DFT results

According to DFT-r2SCAN, palladium monosilicide (Pnma, orthorhombic) (MnP-type, b < a < c, uniaxial tension along [001], all other stress components relaxed) has a frequency of the softest non-translational phonon mode in a small supercell under 12.5% tensile strain (negative values denote imaginary modes) of 1.81 THz.

According to DFT-r2SCAN, trinickel silicide (Pm-3m, cubic) (L12-ordered, fully relaxed [110] tensile test) has a frequency of the softest non-translational phonon mode in a small supercell under 2.5% tensile strain (negative values denote imaginary modes) of 1.28 THz.

At the DFT-r2SCAN level, magnesium aluminum oxide (Fd-3m, cubic) (spinel structure, sheared along [-1-12] on (111), with the other stress components free to relax) shows a minimum phonon frequency over q-points commensurate with a small supercell at a shear strain of 17.5% (excluding acoustic modes at Γ, imaginary given as negative) of 3.81 THz and a minimum phonon frequency over q-points commensurate with a small supercell at a shear strain of 21% (excluding acoustic modes at Γ, imaginary given as negative) of 2.94 THz.

At the DFT-r2SCAN level, ruthenium metal (Fm-3m, cubic) (relaxed [111] tensile loading at a fixed hydrostatic pressure of −2 GPa, stress and strain measured from equilibrium at that pressure) (remark: past the first instability in r2SCAN) shows a frequency of the softest non-translational phonon mode in a small supercell under 5% tensile strain (negative values denote imaginary modes) of -1.86 THz, a frequency of the softest non-translational phonon mode in a small supercell under 10% tensile strain (negative values denote imaginary modes) of -4.43 THz and a frequency of the softest non-translational phonon mode in a small supercell under 15% tensile strain (negative values denote imaginary modes) of -5.35 THz.

According to DFT-r2SCAN, Y2O3 (Ia-3) (bixbyite-type structure, in tension along [100], other stresses relaxed) (remark: past the first instability in r2SCAN) has a lowest zone-centre optical phonon frequency at 20% tensile strain, negative if imaginary of -1.96 THz.

According to DFT-r2SCAN, HfSi2 (Cmcm) (C49 structure, axes c < a < b, in tension along [001], other stresses relaxed) (remark: past the first instability in r2SCAN) has a frequency of the softest non-translational phonon mode in a small supercell under 12.5% tensile strain (negative values denote imaginary modes) of -2.06 THz, a frequency of the softest non-translational phonon mode in a small supercell under 15% tensile strain (negative values denote imaginary modes) of -3.55 THz and a frequency of the softest non-translational phonon mode in a small supercell under 22.5% tensile strain (negative values denote imaginary modes) of -6.40 THz.

At the DFT-r2SCAN level, platinum dialuminide (Fm-3m, cubic) (fluorite, sheared on the (111) plane in the [-1-12] direction, all other stresses relaxed to zero) shows a minimum phonon frequency over q-points commensurate with a small supercell at a shear strain of 7% (excluding acoustic modes at Γ, imaginary given as negative) of 1.26 THz and a minimum phonon frequency over q-points commensurate with a small supercell at a shear strain of 8.8% (excluding acoustic modes at Γ, imaginary given as negative) of 0.43 THz.

According to DFT-r2SCAN, magnesium difluoride (P4_2/mnm, tetragonal) (rutile structure, shear on the (110) plane in the [001] direction, remaining stresses relaxed to zero) has a minimum phonon frequency over q-points commensurate with a small supercell at a shear strain of 24.5% (excluding acoustic modes at Γ, imaginary given as negative) of 1.07 THz.